Computed values

| Crystal | Case | Theory | Remark | ΔEB(O 1s, initial state) with respect to the pristine-film O average [eV] | O 1s binding energy shift in the initial-state approximation, relative to the same atom without the defect [eV] |
|---|---|---|---|---|---|
| amorphous InGaZnO4 (cooled at 270 K/ps) | O atom (bonded to 1 Ga and 3 Zn; 3.07 Å from the defect) at an O vacancy (charge +2; the missing O was bonded to 1 In, 1 Ga and 2 Zn; nearest metals In at 2.2 Å, Ga at 2.4 Å, Zn at 2.4 Å, Zn at 2.5 Å and In at 3.6 Å) | r²SCAN | not checked against measurements; a learned potential made the glass; without the cell's charged background, about 0.2 eV higher per unit of positive charge; with the core hole its sign may differ | 0.40 | 0.17 |